Within r2SCAN+U, Tl3Cu2AlMo4O16 (I-42d, No. 122) is found to have an energy of formation of -1.8 eV/atom.
Ta11Ru6Hg2 (I4/mmm) was studied in DFT-PBEsol, where its energy of formation equals -0.2 eV/atom.